Calculated properties

At the DFT (r2SCAN) level, Gd,Ti-codoped polar orthorhombic (Pca2_1) Hf0.5Zr0.5O2 with Gd on 12.5% and Ti on 6.25% of the cation sites and compensating vacancies on 3.12% of the O sites (zero stress, one Hf13Zr13Gd4Ti2O62 special quasirandom structure (SQS)) (remark: the polar phase is strongly distorted) shows an ε_r^S (static, mean) of 25.5, a static dielectric constant for E ∥ a (long axis), clamped cell of 22.0, an ε_22^S (static) of 26.6 and an ε_cc(0) at fixed strain, c being the polar axis of 27.8.